[r²SCAN] crystalline InGaZnO4 (R3m) containing 7.7×10²⁰ cm⁻³ of substitutional Pb on 6.25% of the Zn positions, crystal with Ga and Zn in separate layers, periodic array of neutral dopants, at the undoped r2SCAN lattice, site symmetry m (remark: not checked against measurements): Δc/c upon cell relaxation = 0.818 %, stress-free strain perpendicular to c = 0.169 %, dopant-induced linear strain normalized to dopant density = 5.02 Å3, calculated lattice-strain contribution to the doping-induced band gap change = -0.056 eV